Crystal; Symmetry; expt.; Functional; Result
MnSb; No. 51; MnSb (NiAs type, P63/mmc): ordered moment = 3.3 μB (powder, for Mn, 293 K, magnetic form factor extrapolated to zero scattering vector, neutron diffraction); r2SCAN; "largest spin moment within a sphere 3.93 μB; best other order less best altermagnet -89 meV per magnetic atom"
CsKO3Pb; No. 15; -; r2SCAN; "mean Bader charge (Cs) 0.84 e; mean Bader charge (K) 0.84 e; mean Bader charge (Pb) 1.92 e; mean Bader charge (O) -1.20 e"
KSbP2Se6; P21; -; r2SCAN+rVV10; "calculated least direct gap 2.10 eV; calculated band gap with spin-orbit coupling 1.99 eV"
Cl4KU; No. 15; -; r2SCAN+U; "sizes of spin moments (with spin-orbit coupling, U) 2.51 μB; net spin moment (with spin-orbit coupling) 2.91 μB per formula unit"
Br2I2K2Sr; No. 12; -; r2SCAN+rVV10 shifted to the HSE06 gap; "refractive index at long wavelengths 1.78; electronic permittivity 3.17; refractive index at 589 nm 1.82; birefringence at long wavelengths 0.033; birefringence at 589 nm 0.038; Abbe number 29"
Bi5NO10; No. 14; -; r2SCAN; "gap slope with pressure -140 meV/GPa; calculated gap slope with log volume 4.89 eV; hydrostatic bulk modulus 34.8 GPa"
Cs3La2NpTe6; C2/m; -; r2SCAN+rVV10; formation energy -1.7 eV/atom
Hf5InZn4; No. 123; -; r2SCAN; bulk modulus 120 GPa